We ran DFT-PBEsol on the (010) facet of lithium aluminum diselenide [#33] (4.1 Å thick) and found that its electron affinity is 3.25 eV.

When Sc<sub>Al</sub> (site 2 of 5) in titanium trialuminide (TiAl<sub>3</sub>) [I4/mmm, #139] (dopant: Sc, 4.17%) is calculated with r²SCAN+D3(BJ), the density of states within about 0.4 eV of the Fermi level is 0.434 states/eV per atom.

When Cl<sub>Te</sub> (site 2 of 3) in a sheet of Ta<sub>2</sub>Te<sub>3</sub> (1 in every 18 substituted) is calculated with DFT-PBEsol, the substitution energy is -1.06 eV.

We ran CHGNet 0.3.0 (machine-learned potential) on the (10-11) facet of hcp nickel [P6<sub>3</sub>/mmc, #194] (d<sub>slab</sub> = 9.4 Å) and found that its surface energy is 1.87 J/m². As measured, Ni (fcc, Fm-3m) has a mean surface energy of 2.27 J/m² (value for 0 K).

When the (110) facet of GaAlNP [Pmc2<sub>1</sub>, #26] (d<sub>slab</sub> = 6.1 Å) is calculated with DFT-HSE06, the electron affinity is 2.91 eV.

We ran DFT-r2SCAN on a sheet of AcFI2 and found that its calculated widest gap near the Fermi level is 3.931 eV and its calculated gap between filled and empty levels is 3.931 eV.

We ran DFT-PBEsol on Nb<sub>2</sub>CN [P-6m2, #187] and found that its density of states within about 0.4 eV of the Fermi level is 0.389 states/eV per atom.

When the (100) facet of cobalt phosphoselenide (CoPSe) [Pca2<sub>1</sub>, #29] (d<sub>slab</sub> = 11.0 Å) is calculated with DFT (LDA), the ionization energy is 5.28 eV.

When the (10-11) facet of ZrCr<sub>6</sub>Ge<sub>6</sub> [P6/mmm, #191] (d<sub>slab</sub> = 11.5 Å) is calculated with MS-PBEl (remark: doubtful: it includes the strain energy of another functional's geometry), the surface energy is 1.86 J/m².

When the (100) facet of Mg<sub>2</sub>Au<sub>2</sub>Ag<sub>3</sub> [C2/m, #12] (d<sub>slab</sub> = 13.2 Å) is calculated with DFT (LDA), the density of states within about 0.2 eV of the Fermi level is 0.277 states/eV per atom.

When Zr<sub>2</sub>WSi<sub>2</sub> [P4/mbm, #127] is calculated with DFT-PBEsol, the bulk modulus is 184 GPa.

We ran SevenNet-0 (machine-learned potential) on Zr4InBi [Cmmm] and found that its volume is 23.3 Å³ per atom.

When Ti<sub>Al</sub> in beta1-Cu<sub>3</sub>Al [Fm-3m, #225] (1 in every 8 substituted) is calculated with DFT-r2SCAN, the density of states within about 0.4 eV of the Fermi level is 0.368 states/eV per atom.

We ran DFT-r2SCAN on V<sub>C</sub><sup>0</sup> (site 1 of 2) in Ti<sub>5</sub>Ru<sub>2</sub>C<sub>3</sub> [R-3m, #166] (40-atom supercell) and found that its density of states within about 0.4 eV of the Fermi level is 0.554 states/eV per atom.

We ran DFT-r2SCAN on Nb4AlGeC2 [P-6m2] and found that its lattice constant a is 3.174 Å and its lattice constant c is 13.26 Å.

We ran PET-OMat-S (machine-learned potential) on Se<sub>Te</sub> (site 1 of 5) in Mg<sub>2</sub>Cd<sub>2</sub>ZnTe<sub>5</sub> [Cm, #8] (1 in every 15 substituted) and found that its substitution energy is -0.57 eV.